Simulation summary

With LAK on r²SCAN geometries, we obtain for a Zn atom (bonded to 4 O; 4.00 Å from the defect) at interstitial H (charge +1; as a hydroxyl; nearest metals Zn at 2.4 Å, Zn at 2.4 Å, Zn at 2.5 Å, Ga at 2.6 Å and Zn at 2.6 Å) in amorphous In-Ga-Zn oxide (In:Ga:Zn = 1:3:6) (remark: such values missed their lab check; a learned potential made the glass) a ⁶⁷Zn quadrupolar coupling constant C_Q of -14.9 MHz.